compound  space group  functional  formation energy [eV/atom]
CaPbZrHfO6  R3m  DFT (r2SCAN)  -3.2
YAgPb  P-62m  PET-MAD-S 1.6 (machine-learned potential)  -0.5